DFT results

HSE06 gives O-vacancy defect near the interface of an amorphous HfO₂ film on amorphous SiO₂ (d = 3.1 Å from interface 1 into a-SiO₂, local coordination 2 × Si) (remark: one site in one model; this method missed its lab check) a vertical charge transition level above the VBM of amorphous HfO₂ (charge -2 → -1) of 4.13 eV, a relaxation energy after the vertical transition from charge -2 to -1 of 1.37 eV and a ΔQ between the relaxed geometries of charge states -1 and -2 of 8.0 amu^½ Å.
HSE06 gives O-vacancy defect near the interface of an amorphous HfO₂ film on amorphous Al₂O₃ (d = 5.2 Å from interface 2 into a-HfO₂, local coordination 4 × Hf) (remark: one site in one model; the glass itself may hold the carrier; this method missed its lab check; includes rebonding) a vertical charge transition level above the VBM of amorphous HfO₂ (charge -2 → -1) of 4.35 eV, a relaxation energy after the vertical transition from charge -2 to -1 of 0.83 eV and a ΔQ between the relaxed geometries of charge states -1 and -2 of 9.1 amu^½ Å.